Mo on Ge's site in diamond-cubic Ge (Fd-3m) (at the measured lattice, charge 0, spin 1, about Td symmetry, nucleus: Ge with 4 Ge at 2.45 Å, 4.03 Å from the atom with the most spin, mean of 12 alike) was studied in PBEsol on HSE06 geometries (remark: the isotropic part lacks core polarization), where its isotropic ⁷³Ge hyperfine coupling a equals -7.01 MHz and its axial ⁷³Ge hyperfine coupling b (A∥ = a + 2b) equals -0.39 MHz.